DFT results

Within DD-r2SCANH, Ba1 O3 Sr2 (space group Cmcm, No. 63) is found to have a calculated band gap of 5.2 eV.

Within WC, Br1 Cs3 F2 (space group P-3m1, No. 164) (-4.5% biaxial strain in the (10-10) plane, other dimensions held) is found to have a calculated band gap of 4.4 eV.

Within r²SCAN, NaSbF₆ (sodium hexafluoroantimonate) (space group R-3, No. 148) is found to have a calculated band gap of 6.1 eV.

Within AM05, Ag1 W3 (space group Pm-3m, No. 221) is found to have a calculated band gap of 0.0 eV.

Within HSEsol, Cd1 Mg1 Mn4 Te6 (space group P3m1, No. 156) (remark: not the ground state) is found to have a calculated band gap of 1.7 eV.

delta-AuSn (space group P63/mmc) (-0.5% uniaxial strain along [11-20]) was studied in LDA (VWN), where its calculated band gap equals 0.0 eV. Measurements on unstrained AuSn (B8_1, P63/mmc) find a band gap of 0 eV (a metal, no gap).

Al3 Fe2 Ru1 (space group P4/mmm, No. 123) was studied in GGA-PBEsol, where its calculated band gap equals 0.0 eV.

Within HSE, N4 Nb2 Ta1 Ti1 (space group P3m1, No. 156) (on the lattice of TaNb2VN4) is found to have a calculated band gap of 0.0 eV.